| Compound | System | Functional | Remark | Adsorption energy for molecular (undissociated) adsorption, negative if favorable [eV] |
|---|---|---|---|---|
| a-HfO2 with a surface OH coverage of 6.7 per nm² | (dimethylamino)dimethyl(octyl)silane adsorbed, 2.39 nm² cell | optB88-vdW//r2SCAN+rVV10 | not checked against measurements; includes a rearrangement of the surface; one patch of a glass that a learned potential made | -2.05 |